(2×1)-reconstructed Si(100) surface with each dimer atom capped by a single Cl, etch step (*Si)2(*SiCl)Si• + CF4(g) → (*Si)2(*SiCl)SiF + CF3(g) (the dangling bond taking F from CF4), in-plane cell area of 1.18 nm² by r2SCAN+rVV10 (remark: its k-points omit Γ, so the gap may be too wide) → vacuum-referenced energy of the slab's lowest unoccupied state after reaction and desorption of any volatile product -4.77 eV